DFT results

KAgMgTe₂ in P3m1, No. 156; r2SCAN+rVV10; enthalpy of formation -0.87 eV per atom
Cr2GeSe4 in C2/m; r2SCAN+rVV10; conduction-band density of states effective mass 0.82 m_0; electron effective mass in the lightest direction 0.46 m_0; effective electron mass m_n* in the direction of largest mass 0.66 m_0; energy separation to the next conduction band at the CBM 0.66 eV; valence-band DOS effective mass 0.63 m_0; smallest principal effective mass of holes 0.41 m_0
Na₂MgSn in P6₃/mmc, No. 194; r2SCAN+rVV10; conduction-band density of states effective mass 0.40 m_0; electron effective mass in the lightest direction 0.23 m_0; effective electron mass m_n* in the direction of largest mass 0.34 m_0; energy separation to the next conduction band at the CBM 3.06 eV; valence-band DOS effective mass 2.39 m_0; smallest principal effective mass of holes 0.35 m_0
NaAlF₄ in R3̄m, No. 166; r2SCAN; theoretical minimum direct band gap 7.40 eV
La3Au2Sb3 in P-6m2; r2SCAN+rVV10; magnetic moment per atom 0.00 μB/atom
CdGe₂O₅ in P1̄, No. 2; r2SCAN; enthalpy of formation -1.71 eV per atom
Hf₂N₂S in Immm, No. 71; r2SCAN; magnetic moment per atom 0.00 μB/atom
Mg₂TiO₄ in P4₁22, No. 91; r2SCAN; magnetic moment per atom 0.00 μB/atom